## shorted FeCAP made of (001)-oriented Pca21 Hf0.5Zr0.5O2 and (111)-oriented, nitrogen-terminated TiN electrodes, abrupt monodomain MFM stack, ordered alloy of 10 cation layers, rs-TiN strained to the ferroelectric's lattice, P with respect to cubic fluorite
r²SCAN+rVV10 results
remark: not checked against measurements; an electrode reconstructed
out-of-plane zero-field polarization of the structure at the film center, relative to cubic fluorite: 66.7 μC/cm2
electric displacement at the centre of the film: 70.1 μC/cm2
out-of-plane lattice strain in the center of the film relative to bulk under the same in-plane strain: -0.5 %

## shorted FeCAP made of (001)-oriented Pca21 Hf0.5Zr0.5O2 and (100)-oriented, oxygen-terminated IrO2 electrodes, 6 cation planes thick, ordered alloy, rutile IrO2 strained to fit the film, abrupt single-domain model, polarization counted from cubic fluorite, polarity named as it started
r²SCAN+rVV10 results
remark: not checked against measurements; rough, as the film has no bulk-like middle; the film distorted out of its phase
out-of-plane zero-field polarization of the structure at the film center, relative to cubic fluorite: 10.0 μC/cm2
out-of-plane lattice strain in the center of the film relative to bulk under the same in-plane strain: 1.1 %

## shorted capacitor of polar (Pca21) ZrO2 (001) on Ti-ended TiN(111) and under Mo(110), 8 cation planes thick, rock-salt TiN and bcc Mo strained to fit the film, abrupt single-domain model, polarization counted from cubic fluorite, polarized away from the top interface
r²SCAN+rVV10 results
remark: not checked against measurements; a band edge is near the Fermi level in r2SCAN+rVV10, so carriers may spill into the film
out-of-plane zero-field polarization of the structure at the film center, relative to cubic fluorite: 40.2 μC/cm2
electric displacement at the centre of the film: 37.2 μC/cm2

## a shorted capacitor of wurtzite Al0.86Sc0.14N (0001) between Rh(111) electrodes, 8 cation planes thick, ordered alloy with zigzag chains of the rarer cation, fcc Rh strained to fit the film, abrupt single-domain model
r²SCAN+rVV10 results
remark: not checked against measurements
polarization along the film normal for the mid-film geometry at zero electric field, with respect to the layered hexagonal structure: 123.6 μC/cm2
electric displacement at the centre of the film: 123.8 μC/cm2
out-of-plane lattice strain in the center of the film relative to bulk under the same in-plane strain: 0.0 %
bulk value of the average out-of-plane cation–anion polar shift: 0.56 Å

## Pca2_1 Hf0.5Zr0.5O2(001) ferroelectric capacitor with RuAl(110) top and bottom electrodes in short circuit, 8 cation monolayers, ordered alloy, CsCl-type RuAl adapted to the film's in-plane lattice, sharp single-domain model, polarization taken relative to cubic fluorite, top interface with 1/2 additional N per outermost cation, polarization pointing from the bottom interface toward the top
r²SCAN+rVV10 results
remark: not checked against measurements
out-of-plane zero-field polarization of the structure at the film center, relative to cubic fluorite: 52.3 μC/cm2
electric displacement at the centre of the film: 51.7 μC/cm2
out-of-plane lattice strain in the center of the film relative to bulk under the same in-plane strain: 0.0 %
bulk value of the average out-of-plane cation–anion polar shift: 0.29 Å

## shorted capacitor of wurtzite Al0.67Sc0.33N (0001) on Pt(111) and under Zr-ended ZrN(111), 8 cation planes thick, ordered alloy with zigzag chains of the rarer cation, fcc Pt and rock-salt ZrN strained to fit the film, abrupt single-domain model, polarized toward the top interface
r²SCAN+rVV10 results
remark: not checked against measurements
polarization along the film normal for the mid-film geometry at zero electric field, with respect to the layered hexagonal structure: 98.0 μC/cm2
electric displacement at the centre of the film: 94.3 μC/cm2
out-of-plane lattice strain in the center of the film relative to bulk under the same in-plane strain: -0.8 %
bulk value of the average out-of-plane cation–anion polar shift: 0.50 Å

## FE Hf0.5Zr0.5O2(111) (Pca2_1) between (111)-oriented iridium plates with no voltage across them, 6 cation planes thick, ordered alloy, fcc Ir strained to fit the film, abrupt single-domain model, polarization counted from cubic fluorite, with 1 O removed for each outermost cation at its top interface, polarized away from the top interface
r²SCAN+rVV10 results
remark: not checked against measurements
out-of-plane zero-field polarization of the structure at the film center, relative to cubic fluorite: 38.4 μC/cm2
electric displacement at the centre of the film: 40.2 μC/cm2
out-of-plane lattice strain in the center of the film relative to bulk under the same in-plane strain: -0.1 %
bulk value of the average out-of-plane cation–anion polar shift: 0.17 Å

## short-circuited W(110)/ZrO2(001)/W(110) capacitor with a polar Pca2_1 film, 8 cation planes thick, bcc W strained to fit the film, abrupt single-domain model, polarization counted from cubic fluorite, with 1/2 N added for each outermost cation at its top interface, polarized away from the top interface
r²SCAN+rVV10 results
remark: not checked against measurements
out-of-plane zero-field polarization of the structure at the film center, relative to cubic fluorite: 58.0 μC/cm2
electric displacement at the centre of the film: 59.1 μC/cm2
out-of-plane lattice strain in the center of the film relative to bulk under the same in-plane strain: -0.3 %
bulk value of the average out-of-plane cation–anion polar shift: 0.29 Å

## short-circuited Ru(0001)/HfO2(111)/Ru(0001) capacitor with a polar Pca2_1 film, 6 cation planes thick, hcp Ru strained to fit the film, abrupt single-domain model, polarization counted from cubic fluorite, with 1/2 O removed and 1/2 F added for each outermost cation at its top interface, polarized away from the top interface
r²SCAN+rVV10 results
remark: not checked against measurements
out-of-plane zero-field polarization of the structure at the film center, relative to cubic fluorite: 36.2 μC/cm2
electric displacement at the centre of the film: 37.6 μC/cm2
out-of-plane lattice strain in the center of the film relative to bulk under the same in-plane strain: 0.0 %
bulk value of the average out-of-plane cation–anion polar shift: 0.17 Å